DFT results

r²SCAN predicts that BaTa2O3(AsO4)2 (space group R-3m) has a ΔE_hull of 13 meV/atom, a cohesive energy of the solid of 5.87 eV per atom, a mass per unit volume of 5.51 g/cc and a DFT+SOC formation energy of -2.437 eV per atom.

r²SCAN with spin–orbit coupling gives free holes in LaCuO2 (space group P63/mmc, No. 194) a (S²σ/τ)_max at room temperature of 36 ×10¹⁰ W/(m K² s), a (S²σ/τ)_max at T = 600 K of 45 ×10¹⁰ W/(m K² s) and a (S²σ/τ)_max at T = 900 K of 44 ×10¹⁰ W/(m K² s).